Compound	Symmetry	Case	Theory	Atomic volume [Å^3/atom]
TiMo2ReS8	Imm2	-	PBE+D3(BJ)	17
Ir7Ni	C2/m	+2.4% biaxial strain in the (100) plane	DFT-PBEsol	14
SrTe2	I4/mcm	-	WC	34
CdHg2Te3	Imm2	(001) plane strained biaxially by +2.4%	Stillinger-Weber (force field)	34
ordered GaP0.5As0.5	Pmn2_1	-	PET-OMat-S+D3(BJ) (machine-learned potential)	21
Sn2Si3Ge5	I-4m2	-	rSCAN	24
O5TiW	I4mm	-	DFT-PBE	18
GeSiO4	C2	-	MACE-MPA-0 (machine-learned potential)	16
WMo	Cmmm	+2% biaxial strain in the (001) plane	MACE-MPA-0 (machine-learned potential)	16
CdMnS2	Cm	-	DFT-PBE	24
MoS2Se2W	P-6m2	(0001) plane strained biaxially by +1.5%	PET-MAD-S 1.6+D3(BJ) (machine-learned potential)	20
La2YAl3O9	P-3m1	+1.6% uniaxial strain along [11-20]	DFT-r2SCAN	11